Calculated properties

Within PBEsol on r2SCAN geometries, W-site Zn in amorphous W36Si14N50 (mean over sites) (remark: not checked against measurements; a learned potential made the glass; the glass settled further at some sites; only 2 sites gave a value; sites were chosen for an easy hop of the host's atom) is found to have a barrier to hop into a neighbouring W vacancy of 0.54 eV.
Within PBEsol on r2SCAN geometries, W-site Zr in amorphous W36Si14N50 (mean over sites) (remark: not checked against measurements; a learned potential made the glass; sites were chosen for an easy hop of the host's atom) is found to have a barrier to hop into a neighbouring W vacancy of 1.35 eV.
Within PBEsol on r2SCAN geometries, W-site Au in amorphous W50Si20N30 (mean over sites) (remark: not checked against measurements; a learned potential made the glass; only 2 sites gave a value; sites were chosen for an easy hop of the host's atom) is found to have a barrier to hop into a neighbouring W vacancy of 0.29 eV.